Computed values

With r2SCAN on HSE06 geometries, we obtain for the Ca$_{Ga}$–Be$_{Ga}$ center in gallium nitride (GaN) (charge -1, spin 1/2, about C1 symmetry, nucleus: Ga with 4 N at 1.94 to 1.96 Å, 3.25 Å from the atom with the most spin) a ⁶⁹Ga nuclear quadrupole coupling eQV_zz/h of -8.44 MHz and a Voronoi spin population of the atom of -0.003 electrons.